DFT-PBEsol gives Zn2SrPAs in P3m1, no. 156 a unit cell dimension a of 4.119 Å, a unit-cell edge length c of 7.113 Å, a ρ_calc of 5.152 g/cm3 and an average nearest-neighbour interatomic distance of 2.592 Å. PET-MAD-S 1.6 (machine-learned potential) predicts that HfPd4AuZn2 in R-3m has a volume of 15.7 Å3/atom.